Calculated properties

According to MACE-MPA-0+D3(BJ) (machine-learned potential), MgCdTeS (Cm) has a Voigt–Reuss–Hill shear modulus of 13.69 GPa, a Young's modulus E in the Hill approximation of 37.45 GPa, an excess enthalpy over a mechanical mixture of Cm MgCdTe2 and Cm MgCdS2 of 43.79 meV per atom, a Poisson's ratio (Hill) of 0.367, a longitudinal sound speed in the polycrystalline material of 3.901 km s⁻¹ and an isotropic aggregate V_S of 1.786 km s⁻¹.

According to MEAM (force field), Al9Ni4Co2 (No. 146) has a Voigt–Reuss–Hill shear modulus of 56.81 GPa, a Young's modulus E in the Hill approximation of 146.9 GPa, a Γ-point frequency of the computational cell's topmost phonon branch of 475.4 cm⁻¹, an excess enthalpy over a mechanical mixture of P-3m1 Co2Al3 and P-3m1 Ni2Al3 of 26.42 meV per atom, a Poisson's ratio (Hill) of 0.293 and a longitudinal sound speed in the polycrystalline material of 6.407 km s⁻¹.